DFT results

compound	space group	system	functional	result
trigonal YFeIrO₆	P3̄1c, no. 163	193Ir Mössbauer spectroscopy	DFT-r2SCAN	Mössbauer quadrupole splitting of iridium 0.53 mm/s; EFG tensor eigenvalue Vzz for Ir 3.46 ×10²¹ V/m²; iridium electric field gradient (EFG) asymmetry parameter 0.00
monoclinic AuV₃O₉	C2/c, no. 15	197Au Mössbauer spectroscopy	DFT-r2SCAN	Mössbauer quadrupole splitting of gold -1.37 mm/s; EFG tensor eigenvalue Vzz for Au -12.9 ×10²¹ V/m²; gold electric field gradient (EFG) asymmetry parameter 0.14